Simulation summary

Si2N2O [Cmc21], Co_Si defect, charge +1, spin 3, about C1 symmetry, nucleus: Si with 1 O at 1.61 Å and 3 N at 1.71 to 1.76 Å, 3.22 Å from the atom with the most spin, mean of 2 alike | r2SCAN on HSE06 geometries (remark: the isotropic part lacks core polarization) | isotropic ²⁹Si hyperfine coupling a: 3.25 MHz | axial ²⁹Si hyperfine coupling b (A∥ = a + 2b): -0.37 MHz
aniline adsorbed on α-cristobalite SiO2(101) with 4.9 Si-H per nm², coverage 0.61 per nm², intact | r2SCAN+rVV10 | net Bader charge on the adsorbate: 0.02 e | vacuum level shift on adsorption: 0.18 eV
O vacancy near the interface of HfO2/SiO2 on Si(001) (model 2), 1.0 Å into the a-SiO2 layer from interface 3, its second interface with HfO2, bonded to 2 Si | DFT-HSE06 (remark: one site in one model) | net spin moment (charge state +2): 0.00 μB | shortest distance across the vacancy, Si-Si (charge state +2): 5.80 Å
rhombohedrally stacked bilayer WGe2N4 (AbBcBbA–BcCaCcB), bottom-up stacking notation, uppercase anions | HSE06-D3(BJ) on r2SCAN+rVV10 geometries (remark: not checked against measurements) | electrostatic potential step (vacuum above minus below): 121.1 mV
Au [Fm-3m], Na in solid solution | RPBE on r2SCAN geometries (remark: the same calculation in r2SCAN missed its lab check on differences between solutes) | equilibrium activation energy of diffusion by vacancies, from its most stable site: 0.70 eV
HfO2(-111) (monoclinic, fluorinated surface, 18.3 F/nm²), ligand transfer F* + SiHCl(CH3)2 → H* + SiFCl(CH3)2, which hands H to a top Hf atom (originally bonded to 5 F and 3 O), simulation cell with a 1.31 nm² cross-section parallel to the surface | r2SCAN+rVV10 (remark: the product has a lower form; the starting site has a lower form; the surface is metastable, as it has a lower form) | length of the new H-Hf bond in the product: 1.81 Å
zirconium adatom on iridium (111) | DFT-PBEsol (remark: the same calculation in r2SCAN+rVV10 missed its lab check on barriers) | hopping diffusion barrier in the easiest direction: 0.405 eV
wurtzite AlN [P63mc], Sc on Al's site next to Zr on Al's site, charge -1, spin 1, about Cs symmetry, nucleus: Al with 4 N at 1.83 to 1.90 Å, 3.24 Å from the atom with the most spin, mean of 2 alike | DFT-HSE06 (remark: the isotropic part lacks core polarization) | principal ²⁷Al hyperfine value (smallest in size): 10.7 MHz | principal ²⁷Al hyperfine value (middle in size): 11.3 MHz | principal ²⁷Al hyperfine value (largest in size): 13.2 MHz
(101)-twinned MnP-type NiSi with Si replaced by Ru at the twin boundary, solute coverage 0.99 atoms/nm² | PBEsol + Landauer transport (remark: the same calculation in r2SCAN missed its lab check on pure metals' clean boundaries; a lower structure may exist; may not be converged) | specific resistance added to the clean boundary's: 0.69 fΩ m² | specific resistance: 2.30 fΩ m² | mean electron reflection probability: 59.2 % | Landauer conductance per area: 0.2578 ×10¹⁵ S/m²
one Pd atom on a suspended 1H-MoS2 monolayer having a single upper-face S vacancy, with 6% biaxial tensile strain | RPBE on r2SCAN+rVV10 geometries (remark: the same calculation in r2SCAN+rVV10 missed its lab check) | binding energy (at its deepest site, against the free atom, positive if bound): 3.89 eV | energy relative to the free atom (at the transition state for passing through): -1.25 eV | energy relative to an adatom on the pristine sheet (at its deepest site): -2.02 eV | energy relative to an adatom on the pristine sheet (at the transition state for passing through): 0.62 eV
In3AlAs4 (indium aluminum arsenide) [P-43m], Sc_In defect, alloy with an ordered atomic arrangement | DD-RSH-CAM | only stable charge: 0.00 e
ferroelectric Pca2_1 ZrO2(111) film sandwiched between Ru(0001) electrodes under short-circuit conditions, 6 cation planes thick, hcp Ru strained to fit the film, abrupt single-domain model, polarization counted from cubic fluorite, with 1/2 O removed and 1/2 F added for each outermost cation at its top interface | TASK on r2SCAN+rVV10 geometries (remark: not checked against measurements; such voltages were far off in lab checks, mostly with the wrong sign) | built-in voltage (top electron barrier minus bottom, at zero displacement field): -0.15 V
clean Si(001)-(2×1) capped with a single atomic layer of As, neutral S atom on Si's site, cell cross-section 2.36 nm² parallel to the surface | r2SCAN+rVV10 (remark: includes a rearrangement of the surface) | mean length of the S atom's bonds to the host (in the second atomic layer): 2.22 Å | mean length of the S atom's bonds to the host (in the third atomic layer (between the dimer rows)): 2.31 Å | mean length of the S atom's bonds to the host (in the third atomic layer (under a dimer row)): 2.27 Å
gaseous AlCpCl2, name: dichloro(cyclopentadienyl)aluminium | G0W0@ωB97X-D3(BJ)//ωB97X-D3(BJ) (remark: not checked against measurements) | binding energy of occupied level 8 (counted from the highest, with levels of like energy grouped): 13.6 eV | binding energy of occupied level 9 (counted from the highest, with levels of like energy grouped): 14.1 eV | binding energy of occupied level 10 (counted from the highest, with levels of like energy grouped): 14.8 eV | binding energy of occupied level 11 (counted from the highest, with levels of like energy grouped): 15.7 eV | binding energy of occupied level 12 (counted from the highest, with levels of like energy grouped): 18.5 eV | binding energy of occupied level 13 (counted from the highest, with levels of like energy grouped): 18.9 eV
stibnite Sb2S3, B_Sb defect, Wyckoff position 4c, coordinated by 6 S at an average distance of 2.84 Å, most favourable growth conditions, Δμ_B = -0.54 eV and Δμ_Sb = -0.14 eV relative to the elemental phases | r2SCAN+rVV10 with HSE06 band edges (remark: not checked against measurements) | formation energy with Fermi level at valence band top (charge 0): 0.83 eV | formation energy with Fermi level in mid gap: 0.83 eV
the reaction SiH2Cl2* → SiH2Cl* + Cl* on Si-terminated IrSi(011) (axes b < a < c) precovered with 8.9 Cl per nm², 1.57 nm² cell | rev-vdW-DF2 (remark: this method missed its lab check on clean surfaces' barriers; the layer rearranges into a higher form than its reference, and a lower one may exist; the clean surface's value is doubtful) | energy of the transition state less that on the clean surface, both relative to the gas: 0.85 eV
OH-functionalized Si(100)-(2×1) with one OH/H pair on each dimer, identically oriented throughout the row, reaction O-H* + Si2Cl6 → O-Si(SiCl3)Cl2* + HCl (first ligand exchange; SiCl3 = trichlorosilyl), calculated in a cell of 1.18 square nanometers | r2SCAN+rVV10 | H-Cl distance at the transition state (a bond that the reaction forms): 1.97 Å | Si-O distance at the transition state (a bond that the reaction forms): 1.76 Å | O-H distance at the transition state (a bond that the reaction breaks): 1.00 Å | Si-Cl distance at the transition state (a bond that the reaction breaks): 2.45 Å
monoclinic ZrO2 [P21/c], N on O's site next to Y on Zr's site, charge +3, spin 1/2, on the O site with 3 Zr at a mean 2.09 Å, about C1 symmetry | PBEsol on HSE06 geometries | net spin on all the N atoms: 0.57 electrons | net spin on all the O atoms: 0.39 electrons | net spin on all the Y atoms: 0.00 electrons | net spin on all the Zr atoms: 0.03 electrons
reaction MoH2Cp2* → MoH2(Cp)* + (Cp)* on Si-terminated tetragonal MoSi2(112) precovered with 3.6 N(CH3)2 per nm², 1.65 nm² of surface per periodic cell | RPBE//rev-vdW-DF2 (remark: a lower path may have been missed; DFT didn't follow the whole path) | energy of the transition state relative to the gas-phase reactant: 3.96 eV
pristine (111) facet of Ni, ordered monolayer of the alkyne C20H38 (R-C≡CH → RCC* + ½ H2, R = octadecyl), 4.81 molecules per square nanometre, with 1 in the computational cell | rev-vdW-DF2 | number of gauche bonds in the tails: 0 per cell | mean number of bonds to the surface: 6 per molecule | mean bond length from the molecule's C to the surface's Ni: 1.97 Å
transfer of one chlorine atom from Si2Cl6* to the surface, leaving SiCl2SiCl3*, on Co/Si-terminated CoSi(100) with Si preadsorbed at an areal density of 13.7 nm⁻², 1.17 nm² of surface per periodic cell | harmonic transition-state theory on r2SCAN+rVV10//rev-vdW-DF2 (remark: the same calculation in rev-vdW-DF2 missed its lab check on clean surfaces' barriers; the slab's lower magnetic state isn't used; may be too fast, as any rise to the separated fragments isn't counted) | log10 of the forward rate constant in s⁻¹ (200 °C): 7.2 | log10 of the forward rate constant in s⁻¹ (300 °C): 8.1 | log10 of the forward rate constant in s⁻¹ (400 °C): 8.7 | log10 of the reaction probability per collision from the gas (300 °C): -3.9
outward diffusion of B at the Al-terminated NiAl(100) surface, 1.5 B atoms/nm², from its most stable site up to 2.15 Å deep to that on the surface | BEEF-vdW on rescaled rev-vdW-DF2 geometries (remark: not checked against measurements; a host atom moved far off its site; metastable, as a structure with a displaced host atom lies lower; the saddle leads to a state with a displaced host atom) | overall barrier (without zero-point energy): 0.35 eV
product complex of the vapor-phase ligand redistribution WH3(O)F + SiH4 → WH4(O) + SiH3F, total electron spin 0 | r2SCAN-D4//ωB97X-D3(BJ) (ωB97X-V for some structures) (remark: not checked against measurements) | enthalpy at 298 K relative to the separated reactants: -32.0 kJ/mol
anatase-structured TiO2–SiO2 ordered as a (100) superlattice, 2 and 1 cation planes in turn, stress-free, space group P1, the ideal anatase cell's axes | PBEsol on r2SCAN+rVV10 geometries (remark: not checked against measurements) | mean Born effective charge of O along a: -2.65 e | mean Born effective charge of O along b: -2.71 e | mean Born effective charge of O along c: -2.37 e
IrO2 [P42/mnm], Ar migration by the interstitial mechanism | RPBE on rescaled r2SCAN geometries (remark: not checked against measurements; the small cell strains the saddle, raising its energy) | migration barrier for diffusion along [001] (without zero-point energy): 0.19 eV | migration barrier for diffusion along [001] (with zero-point energy from r2SCAN): 0.17 eV
the reaction cyclo[CCH(O)CH2CH2CHCHCH2CH2]* → cyclo[CCH(O)CH2CH2CCHCH2CH2]* + H* on Rh(100) | RPBE//rev-vdW-DF2 (remark: not checked against measurements) | reaction energy (each species adsorbed separately): -0.13 eV
GaAl3P4 (gallium aluminum phosphide) [P-43m], Be_Al defect, alloy with an ordered atomic arrangement | DD-RSH-CAM + a hydrogenic model with r2SCAN's band mass (remark: this method missed its lab check) | transition level above valence band (0/-1): 0.12 eV | transition level below conduction band (0/-1): 2.34 eV
KTaO3 (potassium tantalum oxide) [Pm-3m], cubic perovskite, uniaxial tensile stress along [110], all other stress components zero | RPBE (remark: past the first instability in r2SCAN) | true tensile stress (at 1% tensile strain): 2.64 GPa | true tensile stress (at 2.5% tensile strain): 6.51 GPa | true tensile stress (at 5% tensile strain): 12.7 GPa | true tensile stress (at 7.5% tensile strain): 18.4 GPa | true tensile stress (at 10% tensile strain): 23.8 GPa | true tensile stress (at 12.5% tensile strain): 28.8 GPa
an extra Mo atom in hydrogenated amorphous carbon (a-C:H) with 36% H, mean over cells' lowest sites | PBEsol on r2SCAN geometries (remark: not checked against measurements; the glass is a bond-switching model; an electronic state is unsure) | transition level above valence band (+1/0): 0.01 eV
rutile TiO2 [P42/mnm], Pd on Ti's site, net spin 0 μB at charge 0 and 1 μB at charge -1 | DFT-r2SCAN (remark: depends on the cell's size; such energies were too low in their lab check) | vertical emission energy if radiative (electron capture at charge 0): 0.25 eV | vertical photoionization energy (electron release from charge -1): 1.71 eV
hafnon (HfSiO4), Y_Hf–P_Si complex, charge +1, spin 1/2, about Cs symmetry, nucleus: O with 1 Si at 1.63 Å and 2 Hf at 2.13 to 2.26 Å, 2.7 Å from the atom with the most spin, mean of 2 alike | r2SCAN on HSE06 geometries | quadrupole coupling eQVzz/h of ¹⁷O: -2.36 MHz | net spin on the atom (in its Voronoi cell): 0.052 electrons
sapphire (Al2O3), Ta_i defect, overall spin moment 1 μB when the defect charge is +4, 0 μB when it is +3 | DFT-r2SCAN (remark: the same atoms are lower as another defect; an unsure charge correction; one vibration describes it poorly; such barriers missed their lab check, and real ones can be far lower) | classical capture barrier from the configuration-coordinate curves (electron capture at charge +4): 1.34 eV | Marcus capture barrier (electron capture at charge +4): 0.77 eV | classical capture barrier from the configuration-coordinate curves (hole capture at charge +3): 0.82 eV | Marcus capture barrier (hole capture at charge +3): 0.13 eV